Computed values

InGaZnO4 (amorphous, quench rate = 270 K/ps), In atom (with a share of the trapped electrons; neighbours O at 2.09, 2.13 and 2.36 Å; nearest metal In at 2.74 Å; 2.5 Å from the defect) at an O vacancy holding one H (charge -1; as H on metal; the missing O was bonded to 2 In and 2 Zn; nearest metals Zn at 1.9 Å, In at 2.0 Å, In at 2.5 Å, Zn at 2.8 Å and In at 3.5 Å) / DFT (r2SCAN) (remark: such values missed their lab check, which had only other elements; a learned potential made the glass; metals trap two of the electrons, and in HSE06 such forms are almost never as stable as charge +1; includes a lasting rearrangement of the glass) / indium-115 quadrupolar coupling C_Q: -408 MHz / EFG tensor asymmetry: 0.83
amorphous multicomponent oxide with In, Ga and Zn cations in a mole ratio of 4:1:1, In atom (bonded to 6 O; 3.87 Å from the defect) at an O vacancy (charge +2; the missing O was bonded to 2 In and 2 Zn; nearest metals In at 2.0 Å, Zn at 2.4 Å, In at 2.7 Å, Zn at 2.8 Å and In at 3.4 Å) / DFT (r2SCAN) (remark: such values missed their lab check, which had only other elements; a learned potential made the glass; includes a lasting rearrangement of the glass) / indium-115 quadrupolar coupling C_Q: 115 MHz / EFG tensor asymmetry: 0.38
amorphous multicomponent oxide with In, Ga and Zn cations in a mole ratio of 3:1:1, In atom (bonded to 5 O; 3.17 Å from the defect) at an O vacancy holding one H (charge +1; as H on metal; the missing O was bonded to 3 In and 1 Ga; nearest metals Ga at 1.7 Å, In at 2.3 Å, In at 2.6 Å, In at 2.7 Å and In at 3.3 Å) / DFT (r2SCAN) (remark: such values missed their lab check, which had only other elements; a learned potential made the glass) / indium-115 quadrupolar coupling C_Q: 229 MHz / EFG tensor asymmetry: 0.45
amorphous In-Ga-Zn oxide (In:Ga:Zn = 1:3:6), In atom (bonded to 5 O; 3.06 Å from the defect) at interstitial H (charge -1; as H on metal; nearest metals Zn at 1.6 Å, Zn at 1.7 Å, Ga at 2.3 Å, Zn at 2.8 Å and In at 3.1 Å) / DFT (r2SCAN) (remark: such values missed their lab check, which had only other elements; a learned potential made the glass; usually not the lowest form at this charge) / indium-115 quadrupolar coupling C_Q: -144 MHz / EFG tensor asymmetry: 0.69
amorphous In-Ga-Zn oxide (In:Ga:Zn = 2:1:2), In atom (bonded to 6 O at 2.08 to 2.49 Å), defect-free, quenched sample 2 / r2SCAN with semicore states (remark: such values missed their lab check, which had only other elements; a learned potential made the glass) / indium-115 quadrupolar coupling C_Q: 282 MHz
amorphous multicomponent oxide with In, Ga and Zn cations in a mole ratio of 3:1:2, In atom (bonded to 5 O; 3.52 Å from the defect) at interstitial H (charge +1; as a hydroxyl; nearest metals In at 2.6 Å, In at 2.6 Å, In at 2.7 Å, Ga at 2.8 Å and Ga at 2.9 Å) / HSE06 on r2SCAN geometries (remark: such values missed their lab check, which had only other elements; a learned potential made the glass) / indium-115 quadrupolar coupling C_Q: 355 MHz
amorphous multicomponent oxide with In, Ga and Zn cations in a mole ratio of 4:2:3, In atom (neighbours O at 2.05, 2.16, 2.16, 2.21 and 2.38 Å; nearest metal Zn at 3.19 Å; 2.38 Å from the defect) at an O vacancy (charge +2; the missing O was bonded to 3 In and 1 Ga; nearest metals In at 2.0 Å, In at 2.4 Å, In at 2.7 Å, Ga at 2.9 Å and In at 3.2 Å) / LAK on r2SCAN geometries (remark: such values missed their lab check, which had only other elements; a learned potential made the glass; the sign means little, as η is near 1) / indium-115 quadrupolar coupling C_Q: -272 MHz / EFG tensor asymmetry: 0.91
amorphous multicomponent oxide with In, Ga and Zn cations in a mole ratio of 2:1:3, In atom (bonded to 5 O; 3.90 Å from the defect) at an O vacancy holding one H (charge +1; as H on metal; the missing O was bonded to 1 In, 2 Ga and 1 Zn; nearest metals Ga at 1.8 Å, Zn at 2.0 Å, Ga at 2.3 Å, In at 2.6 Å and In at 3.3 Å) / HSE06 on r2SCAN geometries (remark: such values missed their lab check, which had only other elements; a learned potential made the glass) / indium-115 quadrupolar coupling C_Q: 297 MHz
amorphous ternary oxide containing indium and zinc in a mole ratio of 1 to 1, In atom (bonded to 5 O; to 6 O without the defect; 2.31 Å from the defect) at an O vacancy holding one H (charge -1; as H on metal; the missing O was bonded to 3 In and 1 Zn; nearest metals In at 1.7 Å, In at 2.3 Å, In at 2.5 Å, In at 2.5 Å and Zn at 3.5 Å) / LAK on r2SCAN geometries (remark: such values missed their lab check, which had only other elements; a learned potential made the glass; it may ionize in a larger cell; metals trap two of the electrons, and in HSE06 such forms are almost never as stable as charge +1) / indium-115 quadrupolar coupling C_Q: 254 MHz
amorphous multicomponent oxide with In, Ga and Zn cations in a mole ratio of 2:1:1, In atom (bonded to 5 O at 2.05 to 2.26 Å), defect-free, melt-quenched sample 6 / r2SCAN with semicore states (remark: such values missed their lab check, which had only other elements; a learned potential made the glass) / indium-115 quadrupolar coupling C_Q: -153 MHz
amorphous ternary oxide containing indium and gallium in a mole ratio of 1 to 1, In atom (bonded to 5 O; 3.68 Å from the defect) at an O vacancy holding one H (charge -1; as H on metal; the missing O was bonded to 1 In and 2 Ga; nearest metals Ga at 1.9 Å, Ga at 2.1 Å, In at 2.2 Å, In at 3.5 Å and Ga at 3.7 Å) / LAK on r2SCAN geometries (remark: such values missed their lab check, which had only other elements; a learned potential made the glass; metals trap two of the electrons, and in HSE06 such forms are almost never as stable as charge +1) / indium-115 quadrupolar coupling C_Q: 292 MHz
amorphous multicomponent oxide with In, Ga and Zn cations in a mole ratio of 1:1:2, In atom (bonded to 5 O; 3.82 Å from the defect) at an O vacancy holding one H (charge +1; as H on metal; the missing O was bonded to 1 In, 1 Ga and 1 Zn; nearest metals Ga at 1.6 Å, In at 2.1 Å, Zn at 2.4 Å, Zn at 3.2 Å and Zn at 3.3 Å) / LAK on r2SCAN geometries (remark: such values missed their lab check, which had only other elements; a learned potential made the glass) / indium-115 quadrupolar coupling C_Q: 206 MHz
amorphous In-Ga-Zn oxide (In:Ga:Zn = 10:1:1), In atom (bonded to 6 O at 2.08 to 2.33 Å), defect-free, quenched sample 1 / LAK on r2SCAN geometries (remark: such values missed their lab check, which had only other elements; a learned potential made the glass) / indium-115 quadrupolar coupling C_Q: -242 MHz
amorphous ternary oxide containing indium and gallium in a mole ratio of 2 to 1, In atom (bonded to 6 O at 2.11 to 2.18 Å), defect-free, melt-quenched sample 2 / DFT (r2SCAN) (remark: such values missed their lab check, which had only other elements; a learned potential made the glass) / indium-115 quadrupolar coupling C_Q: 116 MHz / EFG tensor asymmetry: 0.69
amorphous multicomponent oxide with In, Ga and Zn cations in a mole ratio of 3:2:1, In atom (bonded to 4 O; to 5 O without the defect; 2.62 Å from the defect) at an O vacancy holding two H (charge +2; as one H on metal and a hydroxyl; the missing O was bonded to 2 In and 1 Zn; nearest metals In at 1.9 Å, Zn at 2.3 Å, In at 2.6 Å, Ga at 2.9 Å and Ga at 3.3 Å) / HSE06 on r2SCAN geometries (remark: such values missed their lab check, which had only other elements; a learned potential made the glass) / indium-115 quadrupolar coupling C_Q: 216 MHz
amorphous multicomponent oxide with In, Ga and Zn cations in a mole ratio of 2:2:1, In atom (bonded to 5 O at 2.08 to 2.28 Å), defect-free, melt-quenched sample 2 / r2SCAN with semicore states (remark: such values missed their lab check, which had only other elements; a learned potential made the glass) / indium-115 quadrupolar coupling C_Q: -213 MHz
amorphous In2O3, In atom (bonded to 5 O; 2.88 Å from the defect) at interstitial H (charge -1; as a hydroxyl; nearest metals In at 2.6 Å, In at 2.6 Å, In at 2.8 Å, In at 2.9 Å and In at 3.0 Å) / LAK on r2SCAN geometries (remark: such values missed their lab check, which had only other elements; a learned potential made the glass; it may ionize in a larger cell; metals trap two of the electrons, and in HSE06 such forms are almost never as stable as charge +1; includes a lasting rearrangement of the glass) / indium-115 quadrupolar coupling C_Q: -341 MHz
amorphous multicomponent oxide with In, Ga and Zn cations in a mole ratio of 2:3:1, In atom (bonded to 6 O; 2.57 Å from the defect) at interstitial H (charge -1; as a hydroxyl; nearest metals Zn at 2.4 Å, In at 2.5 Å, In at 2.5 Å, In at 2.6 Å and In at 2.9 Å) / DFT (r2SCAN) (remark: such values missed their lab check, which had only other elements; a learned potential made the glass; metals trap two of the electrons, and in HSE06 such forms are almost never as stable as charge +1; includes a lasting rearrangement of the glass) / indium-115 quadrupolar coupling C_Q: -293 MHz / EFG tensor asymmetry: 0.38
amorphous multicomponent oxide with In, Ga and Zn cations in a mole ratio of 5:1:3, In atom (bonded to 5 O; 3.93 Å from the defect) at an O vacancy holding two H (charge 0; as two H on metals; the missing O was bonded to 3 In and 1 Zn; nearest metals In at 1.9 Å, In at 2.5 Å, In at 2.5 Å, Zn at 2.6 Å and In at 3.6 Å) / DFT (r2SCAN) (remark: such values missed their lab check, which had only other elements; a learned potential made the glass) / indium-115 quadrupolar coupling C_Q: 161 MHz / EFG tensor asymmetry: 0.64
amorphous multicomponent oxide with In, Ga and Zn cations in a mole ratio of 1:4:1, In atom (bonded to 5 O; 3.33 Å from the defect) at interstitial H (charge -1; as H on metal; nearest metals Ga at 1.6 Å, Zn at 2.5 Å, Ga at 2.7 Å, In at 2.9 Å and In at 3.3 Å) / HSE06 on r2SCAN geometries (remark: such values missed their lab check, which had only other elements; a learned potential made the glass; usually not the lowest form at this charge) / indium-115 quadrupolar coupling C_Q: 221 MHz
amorphous In-Zn oxide (In:Zn = 1:3), In atom (bonded to 6 O; 2.98 Å from the defect) at interstitial H (charge -1; as a hydroxyl; nearest metals Zn at 2.2 Å, In at 2.4 Å, Zn at 2.5 Å, In at 2.6 Å and Zn at 2.6 Å) / DFT (r2SCAN) (remark: such values missed their lab check, which had only other elements; a learned potential made the glass; it may ionize in a larger cell; metals trap two of the electrons, and in HSE06 such forms are almost never as stable as charge +1; includes a lasting rearrangement of the glass; the sign means little, as η is near 1) / indium-115 quadrupolar coupling C_Q: -79 MHz / EFG tensor asymmetry: 0.90
amorphous In-Ga-Zn oxide (In:Ga:Zn = 1:3:2), In atom (with a share of the trapped electrons; neighbours O at 2.10, 2.13, 2.21 and 2.39 Å; nearest metal In at 2.90 Å; 1.77 Å from the defect) at an O vacancy holding one H (charge -1; as H on metal; the missing O was bonded to 2 In and 1 Ga; nearest metals In at 1.4 Å, In at 1.8 Å, Ga at 2.3 Å, Zn at 3.4 Å and Zn at 3.4 Å) / LAK on r2SCAN geometries (remark: such values missed their lab check, which had only other elements; a learned potential made the glass; metals trap two of the electrons, and in HSE06 such forms are almost never as stable as charge +1) / indium-115 quadrupolar coupling C_Q: -221 MHz / EFG tensor asymmetry: 0.81
amorphous multicomponent oxide with In, Ga and Zn cations in a mole ratio of 1:1:4, In atom (bonded to 5 O; to 6 O without the defect; 2.22 Å from the defect) at an O vacancy (charge +2; the missing O was bonded to 1 In, 1 Ga and 1 Zn; nearest metals In at 2.2 Å, Zn at 2.3 Å, Ga at 2.8 Å, Zn at 3.1 Å and Zn at 3.4 Å) / HSE06 on r2SCAN geometries (remark: such values missed their lab check, which had only other elements; a learned potential made the glass) / indium-115 quadrupolar coupling C_Q: 330 MHz
amorphous ternary oxide containing indium and zinc in a mole ratio of 2 to 1, In atom (bonded to 5 O; 3.44 Å from the defect) at interstitial H (charge -1; as H on metal; nearest metals In at 1.8 Å, In at 2.1 Å, In at 2.7 Å, Zn at 3.1 Å and Zn at 3.4 Å) / HSE06 on r2SCAN geometries (remark: such values missed their lab check, which had only other elements; a learned potential made the glass; usually not the lowest form at this charge) / indium-115 quadrupolar coupling C_Q: 168 MHz
amorphous multicomponent oxide with In, Ga and Zn cations in a mole ratio of 1:2:1, In atom (bonded to 5 O; to 6 O without the defect; 3.83 Å from the defect) at interstitial H (charge -1; as a hydroxyl; nearest metals Ga at 2.3 Å, In at 2.5 Å, Ga at 2.6 Å, In at 2.8 Å and Ga at 2.9 Å) / HSE06 on r2SCAN geometries (remark: such values missed their lab check, which had only other elements; a learned potential made the glass; it may ionize in a larger cell; metals trap two of the electrons, and in HSE06 such forms are almost never as stable as charge +1; includes a lasting rearrangement of the glass) / indium-115 quadrupolar coupling C_Q: 191 MHz
amorphous ternary oxide containing indium and gallium in a mole ratio of 3 to 1, In atom (bonded to 6 O at 2.12 to 2.30 Å), defect-free, melt-quenched sample 4 / DFT (r2SCAN) (remark: such values missed their lab check, which had only other elements; a learned potential made the glass) / indium-115 quadrupolar coupling C_Q: 157 MHz / EFG tensor asymmetry: 0.72
amorphous ternary oxide containing indium and zinc in a mole ratio of 1 to 2, In atom (bonded to 5 O; to 6 O without the defect; 2.66 Å from the defect) at an O vacancy (charge +2; the missing O was bonded to 4 In; nearest metals In at 2.4 Å, In at 2.4 Å, In at 2.5 Å, In at 2.7 Å and Zn at 3.0 Å) / LAK on r2SCAN geometries (remark: such values missed their lab check, which had only other elements; a learned potential made the glass; the structure isn't a minimum in HSE06) / indium-115 quadrupolar coupling C_Q: 250 MHz